Task: estimate the r²SCAN ΔSCF on r²SCAN+rVV10 geometries result for a surface Al atom (bonded to F and 3 O, and to N of the adsorbate; 1.5 Å below the adsorbate-free surface's top heavy atom) beside intact adsorbed SiMe3(NMe2) on a-Al2O3 (7.2 F/nm²) (surface concentration Γ = 0.90 nm⁻²) (remark: its lab check passed, but had no case like this; one small patch, and a learned potential made the glass; the surface is metastable, as it has a lower form; a bond of the surface opens).
Answer: Al 2p3/2 core-level shift with respect to the substrate line 0.54 eV, initial-state Al 2p3/2 chemical shift referenced to the substrate signal 0.57 eV and ΔBE_final(Al 2p3/2) vs. substrate peak -0.03 eV

Q: What does RPBE ΔSCF on r²SCAN+rVV10 geometries give for a surface Al atom (bonded to 6 Ni and 4 Al, and to Co of the adsorbate; level with the adsorbate-free surface's top heavy atom) beside intact adsorbed CoCp(CO)2 on clean NiAl(110) slab (surface concentration Γ = 1.08 nm⁻²) (remark: its lab check passed, but had no case like this)?
A: The Al 2p3/2 core-level shift with respect to the substrate line is -0.03 eV.

Q: What does PBEsol ΔSCF on r²SCAN+rVV10 geometries give for a surface Al atom (bonded to 6 Ru and 3 Al, and to 2 Si of the adsorbate; level with the adsorbate-free surface's top heavy atom) beside reacted trisilylamine (split into H4NSi3 (on Al and Ru) and 5 × H (on Ru)) on clean RuAl(110) slab (surface concentration Γ = 1.00 nm⁻²) (remark: its lab check passed, but had no case like this; other products may be lower)?
A: The Al 2p3/2 core-level shift with respect to the substrate line is 0.54 eV.

Q: What does PBEsol ΔSCF on r²SCAN+rVV10 geometries give for an Al atom (in CH3Al; bonded to C, and to 3 N of the surface) of the adsorbed product of the step N-H* + N-AlMe2* → (N)2AlMe* + CH4 (earlier: AlMe3 monomer binds at N-H and loses Me as CH4) on AlN(10-10) with one NH2 adsorbed at each top-layer Al site and one H at each top-layer N site (surface concentration Γ = 1.08 nm⁻²) (remark: not checked against measurements; the product may have lower forms)?
A: The Al 2p3/2 BE shift from Al bound to 3 C in gas-phase TMA is -1.93 eV.